Calculated properties

- α-cristobalite SiO2(101) with 4.9 Q³ silanols/nm², C atom (in C4H11O2Si; bonded to 2 H, O and C; one of 2 alike) of the adsorbed product of the step O-Si(OEt)3* → O-SiH(OEt)2* + MeCH=O (earlier: Si(OEt)4 binds at O-H and loses OEt as EtOH), coverage 0.61 per nm²: r²SCAN ΔSCF on r²SCAN+rVV10 geometries (remark: not checked against measurements; the product may have lower forms) core-level C 1s binding-energy shift (relative to C bonded to 2 H, O and C in gaseous Si(OEt)4) 0.37 eV, initial-state part of the C 1s shift (relative to C bonded to 2 H, O and C in gaseous Si(OEt)4) 0.95 eV, final-state (screening) part of the C 1s shift (relative to C bonded to 2 H, O and C in gaseous Si(OEt)4) -0.58 eV
- bare Ge(100), with buckled dimers (p(2×2)), C atom (in CH3; bonded to 3 H, and to Ge of the surface; one of 2 alike) of the adsorbed product of the step InMe2* → InMe* + Me* (earlier: InMe3 dissociates at its bond to Me), coverage 0.78 per nm²: PBEsol ΔSCF on r²SCAN+rVV10 geometries (remark: not checked against measurements; the product may have lower forms) core-level C 1s binding-energy shift (relative to C bonded to 3 H and In in gaseous InMe3) -0.84 eV
- hydroxylated monoclinic ZrO2(-111), with 4.5 bridging OH per nm², C atom (bonded to 3 H and C) of intact adsorbed butanal, coverage 0.75 per nm²: r²SCAN ΔSCF on r²SCAN+rVV10 geometries (remark: not checked against measurements; a bond of the surface opens) core-level C 1s binding-energy shift (relative to C bonded to 3 H and C in gaseous butanal) -0.84 eV, initial-state part of the C 1s shift (relative to C bonded to 3 H and C in gaseous butanal) -0.01 eV, final-state (screening) part of the C 1s shift (relative to C bonded to 3 H and C in gaseous butanal) -0.83 eV
- β-Si3N4 (0001) with surface densities of 6.0 nm⁻² for OH and 6.0 nm⁻² for NH, C atom (in C12H33N4Zr; bonded to 3 H and N; C-N 1.44 Å; one of 3 alike) of reacted Zr(NEtMe)4 (turned into C12H33N4Zr (with H from the slab, on O)), coverage 0.67 per nm²: HSE06 ΔSCF on r²SCAN+rVV10 geometries (remark: not checked against measurements; the surface is metastable, as it has a lower form; other products may be lower) core-level C 1s binding-energy shift (relative to C bonded to 3 H and N in gaseous Zr(NEtMe)4, a mean over 4 such atoms) -0.06 eV
- bare monoclinic HfO2(-111), C atom (bonded to 3 H and Pt, and to Hf of the surface) of intact adsorbed Pt(MeCp)Me3, coverage 0.76 per nm²: r²SCAN ΔSCF on r²SCAN+rVV10 geometries (remark: not checked against measurements) core-level C 1s binding-energy shift (relative to C bonded to 3 H and Pt in gaseous Pt(MeCp)Me3) 0.13 eV, initial-state part of the C 1s shift (relative to C bonded to 3 H and Pt in gaseous Pt(MeCp)Me3) 1.34 eV, final-state (screening) part of the C 1s shift (relative to C bonded to 3 H and Pt in gaseous Pt(MeCp)Me3) -1.21 eV
- Ru(0001) with a quarter monolayer of atomic oxygen adsorbed at hcp hollows in a (2×2) arrangement, C atom (in C6H18HfN3; bonded to 3 H and N; one of 6 alike) of the adsorbed product of the step Hf(NMe2)4 → Hf(NMe2)3* + NMe2*, coverage 0.99 per nm²: r²SCAN ΔSCF on r²SCAN+rVV10 geometries (remark: not checked against measurements; the product may have lower forms) core-level C 1s binding-energy shift (relative to C bonded to 3 H and N in gaseous Hf(NMe2)4, a mean over 8 such atoms, after adding the adsorbate-free surface's work function) -0.50 eV, initial-state part of the C 1s shift (relative to C bonded to 3 H and N in gaseous Hf(NMe2)4, a mean over 8 such atoms, after adding the adsorbate-free surface's work function) 1.40 eV, final-state (screening) part of the C 1s shift (relative to C bonded to 3 H and N in gaseous Hf(NMe2)4, a mean over 8 such atoms, after adding the adsorbate-free surface's work function) -1.90 eV
- hydroxylated anatase TiO2(001) at a terminal OH coverage of 4.7 nm⁻², C atom (in C7H20NSi, which has no bond to the surface; bonded to 3 H and C; 2.3 Å above the adsorbate-free surface's top heavy atom) of reacted SiMe3(NEt2) (turned into C7H20NSi (with H from the slab, with no bond to the surface)), coverage 0.78 per nm²: r²SCAN ΔSCF on r²SCAN+rVV10 geometries (remark: not checked against measurements; the real surface's full reconstruction is left out; other products may be lower) core-level C 1s binding-energy shift (relative to C bonded to 3 H and C in gaseous SiMe3(NEt2)) 0.54 eV, initial-state part of the C 1s shift (relative to C bonded to 3 H and C in gaseous SiMe3(NEt2)) 1.52 eV, final-state (screening) part of the C 1s shift (relative to C bonded to 3 H and C in gaseous SiMe3(NEt2)) -0.98 eV
- AlN(10-10) with one NH2 adsorbed at each top-layer Al site and one H at each top-layer N site, C atom (in C6H18HfN3; bonded to 3 H and N; one of 6 alike) of the adsorbed product of the step N-H* + Hf(NMe2)4 → N-Hf(NMe2)3* + HNMe2, coverage 1.08 per nm²: PBEsol ΔSCF on r²SCAN+rVV10 geometries (remark: not checked against measurements; the product may have lower forms) core-level C 1s binding-energy shift (relative to C bonded to 3 H and N in gaseous Hf(NMe2)4, a mean over 8 such atoms) -1.51 eV
- clean Co(0001), C atom (bonded to H and 2 C, and to Co of the surface; one of 2 alike) of intact adsorbed RuCp2, coverage 1.19 per nm²: r²SCAN ΔSCF on r²SCAN+rVV10 geometries (remark: not checked against measurements; partly dissociated, with a bond stretched by over 18%; at best metastable, as a reacted form is lower) core-level C 1s binding-energy shift (relative to C bonded to H, 2 C and Ru in gaseous RuCp2, after adding the adsorbate-free surface's work function) -1.23 eV, initial-state part of the C 1s shift (relative to C bonded to H, 2 C and Ru in gaseous RuCp2, after adding the adsorbate-free surface's work function) 1.55 eV, final-state (screening) part of the C 1s shift (relative to C bonded to H, 2 C and Ru in gaseous RuCp2, after adding the adsorbate-free surface's work function) -2.78 eV
- gaseous propionic acid (EtCOOH), C atom (bonded to 2 H and 2 C), isolated molecule: CCSD(T) with a fixed core hole on r²SCAN+rVV10 geometries core-level C 1s binding-energy shift (relative to C bonded to 4 H in gaseous CH4) 0.55 eV
- fluorinated w-ZnO(10-10), 11.9 F nm⁻², C atom (in CH3; bonded to 3 H, and to Zn of the surface) of reacted InMe3 (split into C2H6In (on F and O) and CH3 (on Zn)), coverage 0.75 per nm²: PBEsol ΔSCF on r²SCAN+rVV10 geometries (remark: not checked against measurements; the surface is metastable, as it has a lower form; other products may be lower) core-level C 1s binding-energy shift (relative to C bonded to 3 H and In in gaseous InMe3) 0.41 eV
- clean Ir(111), C atom (bonded to H and 2 C, and to Ir of the surface; one of 4 alike) of intact adsorbed CoCp2, coverage 0.98 per nm²: r²SCAN ΔSCF on r²SCAN+rVV10 geometries (remark: not checked against measurements; partly dissociated, with a bond stretched by over 18%; may be in another magnetic state) core-level C 1s binding-energy shift (relative to C bonded to 4 H in gaseous CH4, after adding the adsorbate-free surface's work function) -1.66 eV, initial-state part of the C 1s shift (relative to C bonded to 4 H in gaseous CH4, after adding the adsorbate-free surface's work function) 2.57 eV, final-state (screening) part of the C 1s shift (relative to C bonded to 4 H in gaseous CH4, after adding the adsorbate-free surface's work function) -4.23 eV
- clean Cu(111), C atom (in a molecule with no bond to the surface; bonded to H, N and C; one of 2 alike) of intact adsorbed pyrrole, coverage 1.14 per nm²: r²SCAN ΔSCF on r²SCAN+rVV10 geometries (remark: not checked against measurements; a charge-transfer final state, so the main line may lie higher) core-level C 1s binding-energy shift (relative to C bonded to H, N and C in gaseous pyrrole, after adding the adsorbate-free surface's work function) -0.55 eV, final-state (screening) part of the C 1s shift (relative to C bonded to H, N and C in gaseous pyrrole, after adding the adsorbate-free surface's work function) -2.63 eV
- unpassivated silicon (100) in the p(2×2) tilted-dimer structure, C atom (bonded to 3 H and Si; one of 3 alike) of intact adsorbed SiMe3(OMe), coverage 0.85 per nm²: PBEsol ΔSCF on r²SCAN+rVV10 geometries (remark: not checked against measurements; at best metastable, as a reacted form is lower) core-level C 1s binding-energy shift (relative to C bonded to 3 H and Si in gaseous SiMe3(OMe)) -0.24 eV
- Al2O3 on 4H-SiC(0001), C atom (bonded to 4 Si at 1.86 to 1.91 Å; 2.2 Å from the defect's centre; 3.9 Å into the 4H-SiC from the interface at the Si face (0001) of 4H-SiC) at interstitial H (charge -1; 5.2 Å into the 4H-SiC from the interface at the Si face (0001) of 4H-SiC) in a stack: r²SCAN ΔSCF on HSE06 geometries (remark: atoms' shifts narrowly missed their lab check; one small model of the interface) core-level C 1s binding-energy shift (relative to the same atom without the defect) -0.64 eV
- SiO2 on the (0001) and (000-1) surfaces of 4H-SiC, C atom (bonded to 1 Cl at 1.77 Å and 3 Si at 1.87 to 1.88 Å; bonded to the added Cl; 1.0 Å into the 4H-SiC from the interface at the C face (000-1) of 4H-SiC) at a C dangling bond (backed by three Si) with added Cl (charge 0; 0.1 Å into the 4H-SiC from the interface at the C face (000-1) of 4H-SiC) in a stack: HSE06 ΔSCF (remark: atoms' shifts narrowly missed their lab check; one small model of the interface) core-level C 1s binding-energy shift (relative to the mean line inside the 4H-SiC without the defect) 1.46 eV
- clean (010)-oriented NiSi surface (Pnma convention, b shorter than a and c), C atom (bonded to 2 H, C and Zn) of intact adsorbed ZnEt2, coverage 0.44 per nm²: r²SCAN ΔSCF on r²SCAN+rVV10 geometries (remark: not checked against measurements; the thin slab distorts; the surface is metastable, as it has a lower form; at best metastable, as a reacted form is lower) core-level C 1s binding-energy shift (relative to C bonded to 2 H, C and Zn in gaseous ZnEt2, after adding the adsorbate-free surface's work function) -1.61 eV, initial-state part of the C 1s shift (relative to C bonded to 2 H, C and Zn in gaseous ZnEt2, after adding the adsorbate-free surface's work function) 0.98 eV, final-state (screening) part of the C 1s shift (relative to C bonded to 2 H, C and Zn in gaseous ZnEt2, after adding the adsorbate-free surface's work function) -2.59 eV
- clean InP(110) slab, C atom (in C6H18N3Sn; bonded to 3 H and N; C-N 1.48 Å; one of 2 alike) of reacted Sn(NMe2)4 (split into C6H18N3Sn (on In) and C2H6N (on P)), coverage 0.68 per nm²: r²SCAN ΔSCF on r²SCAN+rVV10 geometries (remark: not checked against measurements; other products may be lower) core-level C 1s binding-energy shift (relative to C bonded to 3 H and N in gaseous Sn(NMe2)4) -0.66 eV, initial-state part of the C 1s shift (relative to C bonded to 3 H and N in gaseous Sn(NMe2)4) 0.88 eV, final-state (screening) part of the C 1s shift (relative to C bonded to 3 H and N in gaseous Sn(NMe2)4) -1.54 eV
- bare Mo(110), C atom (bonded to H and 2 C, and to Mo of the surface; C-C 1.44 to 1.45 Å, C-surface Mo 2.61 Å) of intact adsorbed NiCp2, coverage 0.89 per nm²: PBEsol ΔSCF on r²SCAN+rVV10 geometries (remark: not checked against measurements; partly dissociated, with a bond stretched by over 18%; at best metastable, as a reacted form is lower) core-level C 1s binding-energy shift (relative to C bonded to 4 H in gaseous CH4, after adding the adsorbate-free surface's work function) -1.54 eV